Computed values

We ran PBEsol on randomly placed Pt atoms on Cu sites in copper in Fm3̄m (defect-to-lattice-site ratio 12.0:100) and found that its typical distance from Pt to the nearest Pt is 2.68 Å, its typical distance from Pt to the nearest Cu is 2.54 Å and its typical distance from Cu to the nearest Cu is 2.50 Å.